Calculated properties

When a heterostructure of monolayer SnSe$_2$ on polar monolayer CuBiP$_2$Se$_6$ (√3 × √3 R30° on 1 × 1, polar layer strained to fit, switching from the away-from-SnSe$_2$ to the toward-SnSe$_2$ dipole state) is calculated with rev-vdW-DF2 (remark: not checked against measurements), the electrostatic potential step change, top minus bottom vacuum is 0.547 V and the change in the atom-averaged electrostatic potential difference V(SnSe$_2$) − V(polar layer) is 0.264 V.